First-principles data

| Compound | System | Functional | Remark | Result |
|---|---|---|---|---|
| gaseous TiCl2(NEt2) | name: dichloro(diethylamido)titanium | binary-encounter-Bethe (BEB) theory on G0W0 levels//ωB97X-D3(BJ) | not checked against measurements | maximum of the total ionization cross section σ<sub>ion</sub>(E) for electron collisions 24.5 Å²; electron energy at the peak of the ionisation cross section 73 eV |
| gaseous SiCl4(PMe3) | name: tetrachloro(trimethylphosphine)silicon | binary-encounter-Bethe (BEB) theory on Hartree-Fock orbitals with an ωB97M-V threshold | this method missed its lab check | maximum of the total ionization cross section σ<sub>ion</sub>(E) for electron collisions 26.5 Å² |
| gaseous Fe(CO)3(CNMe) | name: tricarbonyl(methyl isocyanide)iron | binary-encounter-Bethe (BEB) theory on G0W0 levels//ωB97X-D3(BJ) | not checked against measurements; a ground state's spin is unsure | maximum of the total ionization cross section σ<sub>ion</sub>(E) for electron collisions 20.6 Å²; electron energy at the peak of the ionisation cross section 91 eV |
| gaseous In(PH3) | name: (phosphine)indium | binary-encounter-Bethe (BEB) theory on G0W0 levels//ωB97X-D3(BJ) | this method missed its lab check | maximum of the total ionization cross section σ<sub>ion</sub>(E) for electron collisions 11.1 Å² |
| gaseous PhCHO | name: benzaldehyde | binary-encounter-Bethe (BEB) theory on G0W0 levels//ωB97X-D3(BJ) | this method missed its lab check | maximum of the total ionization cross section σ<sub>ion</sub>(E) for electron collisions 17.0 Å² |
| gaseous W(CO)(PH3) | name: carbonyl(phosphine)tungsten | binary-encounter-Bethe (BEB) theory on G0W0 levels//ωB97X-D3(BJ) | not checked against measurements | maximum of the total ionization cross section σ<sub>ion</sub>(E) for electron collisions 17.2 Å²; electron energy at the peak of the ionisation cross section 62 eV |
| gaseous GaH2(OH2) | name: aquadihydridogallium | binary-encounter-Bethe (BEB) theory on Hartree-Fock orbitals with an ωB97M-V threshold | this method missed its lab check | maximum of the total ionization cross section σ<sub>ion</sub>(E) for electron collisions 6.60 Å² |
| gaseous SiH(NHMe) | name: hydrido(methylamido)silicon | binary-encounter-Bethe (BEB) theory on G0W0 levels//ωB97X-D3(BJ) | this method missed its lab check | maximum of the total ionization cross section σ<sub>ion</sub>(E) for electron collisions 9.79 Å² |
| gaseous TiCpBr | name: bromo(cyclopentadienyl)titanium | binary-encounter-Bethe (BEB) theory on G0W0 levels//ωB97X-D3(BJ) | not checked against measurements | maximum of the total ionization cross section σ<sub>ion</sub>(E) for electron collisions 20.3 Å²; electron energy at the peak of the ionisation cross section 68 eV |
| gaseous InMe(NCO) | name: (isocyanato)(methyl)indium | binary-encounter-Bethe (BEB) theory on Hartree-Fock orbitals with an ωB97M-V threshold | this method missed its lab check | maximum of the total ionization cross section σ<sub>ion</sub>(E) for electron collisions 11.0 Å² |
| gaseous SeO2Cl2 | name: dichlorodioxoselenium | binary-encounter-Bethe (BEB) theory on Hartree-Fock orbitals with an ωB97M-V threshold | this method missed its lab check | maximum of the total ionization cross section σ<sub>ion</sub>(E) for electron collisions 10.6 Å² |
| gaseous Ni(EtCp)2 | name: bis(ethylcyclopentadienyl)nickel | binary-encounter-Bethe (BEB) theory on G0W0 levels//ωB97X-D3(BJ) | not checked against measurements | maximum of the total ionization cross section σ<sub>ion</sub>(E) for electron collisions 39.5 Å²; electron energy at the peak of the ionisation cross section 76 eV |
| gaseous Zn(CH2SiMe3)Cl | name: chloro(trimethylsilylmethyl)zinc | binary-encounter-Bethe (BEB) theory on Hartree-Fock orbitals with an ωB97M-V threshold | this method missed its lab check | maximum of the total ionization cross section σ<sub>ion</sub>(E) for electron collisions 20.0 Å² |
| gaseous AsHCl2 | name: dichloroarsine | binary-encounter-Bethe (BEB) theory on G0W0 levels//ωB97X-D3(BJ) | this method missed its lab check | maximum of the total ionization cross section σ<sub>ion</sub>(E) for electron collisions 11.2 Å² |
| gaseous AlH2Cl | name: chlorodihydridoaluminium | binary-encounter-Bethe (BEB) theory on G0W0 levels//ωB97X-D3(BJ) | this method missed its lab check | maximum of the total ionization cross section σ<sub>ion</sub>(E) for electron collisions 7.34 Å² |
| gaseous Mn(SiH3)(CO)4 | name: tetracarbonyl(silyl)manganese | binary-encounter-Bethe (BEB) theory on Hartree-Fock orbitals with an ωB97M-V threshold | not checked against measurements | maximum of the total ionization cross section σ<sub>ion</sub>(E) for electron collisions 17.1 Å²; electron energy at the peak of the ionisation cross section 92 eV |
| gaseous CrCp(OH) | name: (cyclopentadienyl)(hydroxo)chromium | binary-encounter-Bethe (BEB) theory on Hartree-Fock orbitals with an ωB97M-V threshold | not checked against measurements | maximum of the total ionization cross section σ<sub>ion</sub>(E) for electron collisions 15.6 Å²; electron energy at the peak of the ionisation cross section 80 eV |
| gaseous AlHBr | name: bromohydridoaluminium | binary-encounter-Bethe (BEB) theory on Hartree-Fock orbitals with an ωB97M-V threshold | this method missed its lab check | maximum of the total ionization cross section σ<sub>ion</sub>(E) for electron collisions 8.03 Å² |
| gaseous MoCp2 | name: bis(cyclopentadienyl)molybdenum | binary-encounter-Bethe (BEB) theory on G0W0 levels//ωB97X-D3(BJ) | not checked against measurements | maximum of the total ionization cross section σ<sub>ion</sub>(E) for electron collisions 32.4 Å²; electron energy at the peak of the ionisation cross section 68 eV |
| gaseous PbH2 | name: lead dihydride | binary-encounter-Bethe (BEB) theory on G0W0 levels//ωB97X-D3(BJ) | this method missed its lab check; too low, as an outer core shell is left out | maximum of the total ionization cross section σ<sub>ion</sub>(E) for electron collisions 6.03 Å² |
| gaseous Re(O)H | name: hydridooxorhenium | binary-encounter-Bethe (BEB) theory on G0W0 levels//ωB97X-D3(BJ) | not checked against measurements; a ground state's spin is unsure | maximum of the total ionization cross section σ<sub>ion</sub>(E) for electron collisions 8.06 Å²; electron energy at the peak of the ionisation cross section 72 eV |
| gaseous InF2I | name: difluoroiodoindium | binary-encounter-Bethe (BEB) theory on G0W0 levels//ωB97X-D3(BJ) | this method missed its lab check | maximum of the total ionization cross section σ<sub>ion</sub>(E) for electron collisions 10.8 Å² |
| gaseous MgCp2(NH3) | name: amminebis(cyclopentadienyl)magnesium | binary-encounter-Bethe (BEB) theory on G0W0 levels//ωB97X-D3(BJ) | this method missed its lab check | maximum of the total ionization cross section σ<sub>ion</sub>(E) for electron collisions 31.7 Å² |
| gaseous [TaCl5]2 | name: tantalum pentachloride dimer | binary-encounter-Bethe (BEB) theory on G0W0 levels//ωB97X-D3(BJ) | not checked against measurements | maximum of the total ionization cross section σ<sub>ion</sub>(E) for electron collisions 42.2 Å²; electron energy at the peak of the ionisation cross section 69 eV |